Task: estimate the DFT-r2SCAN result for Mg5CdTeS2Se3 [Pmm2].
Answer: mean electron effective mass 0.30 electron masses

Q: What does DFT-PBEsol give for SrYAgSe3 [Cmcm]?
A: The mean electron effective mass is 0.73 electron masses.

Q: What does optB88-vdW give for LuTlSSe [P-6m2] (remark: doubtful: the cell isn't fully relaxed)?
A: The mean electron effective mass is 0.40 electron masses.

Q: What does rVV10 give for As4Se5 [P21/m]?
A: The mean electron effective mass is 0.38 electron masses.

Task: estimate the DFT-PBEsol result for Fr2NaGaCl3F3 [Fmm2].
Answer: mean electron effective mass 0.45 electron masses

Task: estimate the optB88-vdW result for CsYTe2 [R3m].
Answer: mean electron effective mass 0.53 electron masses

Task: estimate the DFT-r2SCAN result for Na3PS3 [R3m] (remark: doubtful).
Answer: mean electron effective mass 0.79 electron masses

Task: estimate the DFT-HSE06 result for BaMg3O4 [Pm-3m].
Answer: mean electron effective mass 0.28 electron masses

Task: estimate the DFT-r2SCAN result for PbCd4TeSe4 [Cm].
Answer: mean electron effective mass 0.44 electron masses

Q: What does TASK give for MgSc2GeN4 [I-42m]?
A: The mean electron effective mass is 0.63 electron masses.

Task: estimate the DFT-PBEsol result for CsCuS [P63/mmc] (remark: doubtful: the gap is so narrow that the bands may be inverted).
Answer: mean electron effective mass 0.39 electron masses

Q: What does HSEsol give for FrCs3I4 [Cmmm]?
A: The mean electron effective mass is 0.33 electron masses.

Q: What does DFT-PBEsol give for CsNa2InCl6 [R3]?
A: The mean electron effective mass is 0.71 electron masses.

Q: What does AM05 give for NaAgTe [F-43m]?
A: The mean electron effective mass is 0.07 electron masses.

Task: estimate the DFT-HSE06 result for NaSrRhF6 [P312] (remark: doubtful).
Answer: mean electron effective mass 4.14 electron masses

Task: estimate the DFT-PBEsol result for Li2TlGaS4 [I-4].
Answer: mean electron effective mass 0.33 electron masses